transition-state theory on rev-vdW-DF2//r2SCAN+rVV10 (no better than guessing on published processes) run on clean TiN(100) vs. a-HfO2 with 6.7 OH/nm², initial uptake of tris(cyclopentadienyl)lanthanum with no inhibitor, at 10 Pa precursor (remark: this method missed its lab check on sticking probabilities; first steps on ideal surfaces, not a film's selectivity; one patch of a glass that a learned potential made; the limits are for a further step that takes 1 s or no time; this approach missed its lab check on selectivity; uptake on TiN(100) may be too high) finished: lower bound on log₁₀(r_TiN(100)/r_HfO2) at 150 °C = -6.3, lower bound on log₁₀(r_TiN(100)/r_HfO2) at 250 °C = -6.0, lower bound on log₁₀(r_TiN(100)/r_HfO2) at 350 °C = -5.8, upper limit of log10 of the uptake rate on TiN(100) over that on HfO2 at 150 °C = 0.0, upper limit of log10 of the uptake rate on TiN(100) over that on HfO2 at 250 °C = -0.1, upper limit of log10 of the uptake rate on TiN(100) over that on HfO2 at 350 °C = -0.5